DFT results

RuAl (ruthenium monoaluminide) (space group Pm3̄m, #221), (430) surface, off-axis (110), non-reconstructed, step termination of lowest PBEsol energy at midpoint μ, min. coordination 8 at Al, aluminum surplus of 0.5 atoms/period after accounting for bulk and terraces by DFT (PBEsol) (remark: not checked against measurements) => electron work function 4.6 eV
Cu (space group Fm-3m), (5 -1 1) surface, unreconstructed, vicinal to (100) by DFT (PBEsol) (remark: not checked against measurements) => electron work function 4.6 eV